Calculated properties

Formula	Space group	Functional	Lowest ω_opt(Γ) (< 0 if imaginary) [cm^-1]	Mean high-frequency relative permittivity	Long-wavelength index of refraction (isotropic average)	Extraordinary minus ordinary refractive index
Ca2SeF2	P-3m1	LDA	157.9	3.834	1.958	-0.134